crystal & space group & system & functional & calculated band gap [eV] & measured \\
\hline
ZnC4H4Se2S2 & C2 & - & MGGAC & 2.65 & - \\
Pd3AgCu2 & P-3m1 & - & HISS & 0.00 & - \\
Ti$_3$Ir$_2$ZnGa$_2$Al & Amm2, No. 38 & - & DFT-HSE06 & 0.00 & - \\
AgBiSCl$_2$ & Cmcm, No. 63 & - & DFT-HSE06 & 1.99 & - \\
Ge$_5$S$_2$Se$_3$ & R$\bar{3}$m, No. 166 & - & HISS & 0.32 & - \\
Cu$_4$ZrS$_4$ & I$\bar{4}$2m, No. 121 & under biaxial strain of -1.6% in the (110) plane & r2SCAN+D3(BJ) & 1.79 & - \\
As4Se3Te3 & Cm & -2% biaxial strain in the (100) plane & HSE06+D3(BJ) & 0.84 & unstrained As2Se1.5Te1.5 (alloy, amorphous): optical gap = 0.94 eV (optical absorption edge) \\
Sr$_2$AgO$_2$I & R$\bar{3}$m, No. 166 & using the Sr$_2$AgO$_2$Br cell parameters & GW (G₀W₀@r2SCAN) & 4.14 & - \\
Nb$_5$Zn & P$\bar{6}$2m, No. 189 & - & optB86b-vdW & 0.00 & - \\
LaRhNiGa2 & I-4m2 & on the lattice of SrRhNiGa2 & DFT-HSE06 & 0.00 & - \\
Ba$_3$S$_2$Te & P$\bar{3}$m1, No. 164 & - & PBEsol+D3(BJ) & 1.26 & - \\
GaN & P4$_2$/mnm, No. 136 & - & SCAN0 & 4.24 & GaN (hexagonal): band gap = 3.4 eV (298 K, direct, approximate) \\